First-principles data

## tetragonal Ta$_{3}$Sr$_{4}$O$_{10}$ in #139
r2SCAN meta-GGA results
remark: metallic, and in good metals electrons carry most of the heat
bulk/shear modulus ratio: 2.24
longitudinal sound velocity v$_{L}$: 6.04 km s⁻¹
sound velocity v$_{T}$ (shear mode): 3.20 km s⁻¹
average sound speed v$_{avg}$: 3.57 km s⁻¹
Debye temperature T$_{D}$: 445 K
amorphous limit of the lattice thermal conductivity: 1.2 W m-1 K-1

## orthorhombic CrGaS$_{3}$ in #62
r2SCAN meta-GGA results
principal component of the electric field gradient at the gallium site: -1.13 ×10²¹ V/m²
asymmetry parameter of the electric field gradient at Ga: 0.93
magnitude of C$_{Q}$(Ga): 4.66 MHz
frequency of the uppermost Ga NQR line: 2.64 MHz
principal component of the electric field gradient at the chromium site: 1.02 ×10²¹ V/m²
asymmetry parameter of the electric field gradient at Cr: 0.57